First-principles data

With RPA, on RPBE's structures, we obtain for the (100) surface of PdSbTe (space group P213) a RPA adsorption energy of CO of -0.17 eV.